Simulation summary

ScInS2 (P63/mmc) by r2SCAN → theoretical Eg (direct) 1.61 eV
CsLiH2 (Cmce) by HSE06 → theoretical Eg (direct) 4.36 eV
NaInSe2 (R-3m) by HSE06 → theoretical Eg (direct) 2.12 eV
Ge5O8F4 (P2/m) by HSE06 → theoretical Eg (direct) 4.25 eV